Task: estimate the r2SCAN result for the neutral Y self-interstitial (Y_i) in Chevrel-phase Mo6YS8 (30 atoms per supercell, pure elements as reference).
Answer: formation energy -1.10 eV

Q: What does rVV10 give for a neutral S-site vacancy (VS) (site 3 of 4) in Pt4S4Se3Te (Pm, #6) (24 atoms per supercell, pure elements as reference)?
A: The formation energy is 1.87 eV.

Task: estimate the PET-OMat-S (machine-learned potential) result for a neutral N-site vacancy (VN) (next to 2 Ge and 2 Si) in HfGe3Si2N8 (R3m, #160) (28 atoms per supercell, pure elements as reference).
Answer: formation energy 2.59 eV

Task: estimate the PET-OMat-S (machine-learned potential) result for a neutral Se-site vacancy (VSe) (site 1 of 2) in ZnCdSeTe (I212121, #24) (32 atoms per supercell, pure elements as reference).
Answer: formation energy 2.79 eV

Task: estimate the rMS-RPBEl result for a neutral Bi-site vacancy (VBi) in GaBiO3 (Cm, #8) (30 atoms per supercell, pure elements as reference) (remark: doubtful: it includes the strain energy of another functional's geometry).
Answer: formation energy 5.28 eV

Q: What does r2SCAN+SOC give for a neutral Rh vacancy in Rh2AgZn3 (P4/mmm) (24-atom cell, from the pure elements)?
A: The formation energy is 1.15 eV.

Q: What does r2SCAN give for a neutral In antisite on the Ca site (InCa) in Ga4InCu3Ca2 (P-4m2, #115) (30 atoms per supercell, pure elements as reference)?
A: The formation energy is 2.50 eV.

Task: estimate the HSE06 result for a neutral Te vacancy (next to 3 Mo) in WMoSe2Te2 (Pmm2) (24-atom cell, from the pure elements) (remark: doubtful: it includes the strain energy of another functional's geometry).
Answer: formation energy 2.92 eV

Task: estimate the PET-OMat-S (machine-learned potential) result for a neutral Ta vacancy (3-fold site) in Hf2Ta2C3 (R3m) (28-atom cell, from the pure elements).
Answer: formation energy 3.87 eV

Task: estimate the SevenNet-l3i5+D3(BJ) (machine-learned potential) result for a neutral Al-site vacancy (VAl) (site 3 of 3) in Al3PAs2 (C2, #5) (48 atoms per supercell, pure elements as reference).
Answer: formation energy 2.44 eV

Q: What does SevenNet-l3i5 (machine-learned potential) give for a neutral Ca-site vacancy (VCa) (site 1 of 2) in SnZrCa2N4 (P2/m, #10) (32 atoms per supercell, pure elements as reference)?
A: The formation energy is 4.07 eV.

Task: estimate the PBEsol result for a neutral Pd antisite on the Au site (PdAu) in Au6PdBa2Si (R-3m, #166) (30 atoms per supercell, pure elements as reference).
Answer: formation energy -0.19 eV

Task: estimate the PBEsol result for a neutral Zn vacancy (site 1 of 3) in Ca2Zn4InGa3 (P-4m2) (30-atom cell, from the pure elements).
Answer: formation energy 1.29 eV

Task: estimate the rVV10 result for a neutral In-on-Se antisite (site 7 of 8) in In7GaSe8 (P3m1) (48-atom cell, from the pure elements) (remark: doubtful).
Answer: formation energy 2.54 eV

Task: estimate the r2SCAN result for a neutral Cs-site vacancy (VCs) (site 1 of 2) in Sn2Cs2O3 (R-3m, #166) (28 atoms per supercell, pure elements as reference).
Answer: formation energy 2.98 eV

Q: What does r2SCAN+D3(BJ)-ATM give for a neutral Sb-site vacancy (VSb) in WSc6Sb2 (P31m, #157) (27 atoms per supercell, pure elements as reference)?
A: The formation energy is 4.20 eV.